Simulation summary

r²SCAN+SOC run on Au3AgS2 in R-3m, conduction electrons finished: Seebeck coefficient at 900 K (doping 1e+18 per cm³) = -637 μV/K, Seebeck coefficient at 900 K (doping 1e+19 per cm³) = -441 μV/K, Seebeck coefficient at 900 K (doping 1e+20 per cm³) = -264 μV/K, Seebeck coefficient at 900 K (doping 1e+21 per cm³) = -135 μV/K
r²SCAN+SOC run on CrSr3N3 in P63/m, positive charge carriers (holes) (remark: The undoped crystal's own electrons and holes change the coefficient by 10 μV/K or more up to 10²⁰ per cm³ at 300 K, up to 10²¹ at 600 K and up to 10²¹ at 900 K, and the second set's often at heavier doping and lower temperature too. Those values, of which some even have their sign reversed, hang on the overlap, and on giving electrons and holes the same relaxation time. r2SCAN can close a real gap. HSE06 gives these bands no gap) finished: Seebeck coefficient at 900 K (doping 1e+18 per cm³) = -8 μV/K, Seebeck coefficient at 900 K (doping 1e+19 per cm³) = -8 μV/K, Seebeck coefficient at 900 K (doping 1e+20 per cm³) = -9 μV/K, Seebeck coefficient at 900 K (doping 1e+21 per cm³) = -15 μV/K
HSE06+SOC run on C12H12CdCl2N2O2 in P-1, holes finished: Seebeck coefficient at 900 K (doping 1e+18 per cm³) = 755 μV/K, Seebeck coefficient at 900 K (doping 1e+19 per cm³) = 557 μV/K, Seebeck coefficient at 900 K (doping 1e+20 per cm³) = 358 μV/K, Seebeck coefficient at 900 K (doping 1e+21 per cm³) = 159 μV/K
HSE06+SOC run on cubic pyrochlore bismuth pyrotitanate, conduction electrons finished: Seebeck coefficient at 900 K (doping 1e+18 per cm³) = -777 μV/K, Seebeck coefficient at 900 K (doping 1e+19 per cm³) = -579 μV/K, Seebeck coefficient at 900 K (doping 1e+20 per cm³) = -381 μV/K, Seebeck coefficient at 900 K (doping 1e+21 per cm³) = -188 μV/K
HSE06+SOC run on Cd2BiAg3O6 in C2/m, positive charge carriers (holes) finished: Seebeck coefficient at 900 K (doping 1e+18 per cm³) = -113 μV/K, Seebeck coefficient at 900 K (doping 1e+19 per cm³) = 499 μV/K, Seebeck coefficient at 900 K (doping 1e+20 per cm³) = 412 μV/K, Seebeck coefficient at 900 K (doping 1e+21 per cm³) = 213 μV/K
r²SCAN+SOC run on cobalt phosphoselenide in Pbca, conduction electrons (remark: The undoped crystal's own electrons and holes change the coefficient by 10 μV/K or more up to 10¹⁹ per cm³ at 900 K, and the second set's often at heavier doping and lower temperature too. Those values hang on the gap, and on giving electrons and holes the same relaxation time. r2SCAN usually makes a gap too narrow. HSE06 gives these bands a gap of 1.45 eV) finished: Seebeck coefficient at 900 K (doping 1e+18 per cm³) = -165 μV/K, Seebeck coefficient at 900 K (doping 1e+19 per cm³) = -525 μV/K, Seebeck coefficient at 900 K (doping 1e+20 per cm³) = -368 μV/K, Seebeck coefficient at 900 K (doping 1e+21 per cm³) = -193 μV/K
r²SCAN+SOC run on palmierite (potassium lead sulfate), positive charge carriers (holes) finished: Seebeck coefficient at 900 K (doping 1e+18 per cm³) = 800 μV/K, Seebeck coefficient at 900 K (doping 1e+19 per cm³) = 601 μV/K, Seebeck coefficient at 900 K (doping 1e+20 per cm³) = 403 μV/K, Seebeck coefficient at 900 K (doping 1e+21 per cm³) = 202 μV/K
HSE06+SOC run on SrSiAs2O8 in C2/m, conduction electrons finished: Seebeck coefficient at 900 K (doping 1e+18 per cm³) = -538 μV/K, Seebeck coefficient at 900 K (doping 1e+19 per cm³) = -342 μV/K, Seebeck coefficient at 900 K (doping 1e+20 per cm³) = -159 μV/K
r²SCAN+SOC run on AgB4O6F in C2, conduction electrons finished: Seebeck coefficient at 900 K (doping 1e+18 per cm³) = -590 μV/K, Seebeck coefficient at 900 K (doping 1e+19 per cm³) = -392 μV/K, Seebeck coefficient at 900 K (doping 1e+20 per cm³) = -203 μV/K, Seebeck coefficient at 900 K (doping 1e+21 per cm³) = -59 μV/K
HSE06+SOC run on Mg4P6N12Te in I-43m, electrons finished: Seebeck coefficient at 900 K (doping 1e+18 per cm³) = -636 μV/K, Seebeck coefficient at 900 K (doping 1e+19 per cm³) = -440 μV/K, Seebeck coefficient at 900 K (doping 1e+20 per cm³) = -258 μV/K, Seebeck coefficient at 900 K (doping 1e+21 per cm³) = -122 μV/K
r²SCAN+SOC run on KBPO4F in Cc, positive charge carriers (holes) (remark: The holes are so heavy that they may hop rather than move in bands, which the calculation assumes) finished: Seebeck coefficient at 900 K (doping 1e+18 per cm³) = 894 μV/K, Seebeck coefficient at 900 K (doping 1e+19 per cm³) = 696 μV/K, Seebeck coefficient at 900 K (doping 1e+20 per cm³) = 498 μV/K, Seebeck coefficient at 900 K (doping 1e+21 per cm³) = 299 μV/K
r²SCAN+SOC run on Al2SiO5 in Pnnm, holes finished: Seebeck coefficient at 900 K (doping 1e+18 per cm³) = 817 μV/K, Seebeck coefficient at 900 K (doping 1e+19 per cm³) = 618 μV/K, Seebeck coefficient at 900 K (doping 1e+20 per cm³) = 420 μV/K, Seebeck coefficient at 900 K (doping 1e+21 per cm³) = 224 μV/K